First-principles data

compound  space group  system  method  remark  result  lab value
4H-silicon carbide  P6₃mc, #186  -  PBE+D3(BJ)  -  calculated band gap 2.23 eV  band gap = 3.28 eV (4H, 300 K)
NiBi₂VO₆  R3, #146  -  PBE+U  -  largest spin moment on one atom 1.780 μB  -
MoSSe  -  sheet, on the lattice of ZrSSe  PET-OMAD-S (machine-learned potential)  without LO-TO splitting  highest zone-center phonon 242 cm-1  -
InAlPSb  R3m, #160  (0001) plane strained biaxially by -1%  DFT-LDA  -  strain normal to the (0001) plane 0.625 %  -
Cu₂AlGaO₄  P-3m1, #164  -  DFT (PBE)  -  density 5.530 g/cm³; mean distance to the nearest neighbour 1.898 Å; lattice constant a 2.948 Å; lattice constant c 11.48 Å; mean distance from the Al site to its 6 nearest neighbours 1.950 Å  -
V₃Mn₃Sn₂  Pm, #6  at 5 GPa  DFT (PBEsol)  -  magnetic moment 0.42 μB/atom  -
HgZnSTe  R3m, #160  at 2 GPa  DFT-LDA  -  volume 24.7 Å³/atom  -
Ti2Co2GeSi  Pmn21  -  SevenNet-0 (machine-learned potential)  -  shear modulus (Hill average) 42.92 GPa; Young's modulus (Hill average) 119.0 GPa; Poisson's ratio (Hill average) 0.387; longitudinal speed of sound in a polycrystal 5.981 km/s; transverse speed of sound in a polycrystal 2.572 km/s; elastic Debye temperature 364.2 K  -
Ge₂Sb₂O₅  P-3m1, #164  -  rVV10  -  lattice constant a 3.501 Å; lattice constant c 12.91 Å; density 5.680 g/cm³; mean distance to the nearest neighbour 2.324 Å  -
FeCo3  P4/mmm  -  DFT (PBE)  -  magnetic moment 1.80 μB/atom  -
Pd2CrO4  Fd-3m  -  PBE+U  -  lattice constant a 8.803 Å  -
CsCl-type thallium(I) chloride  -  -  SCAN  -  formation energy -1.12 eV/atom  formation enthalpy = -204 kJ/mol (CsCl type)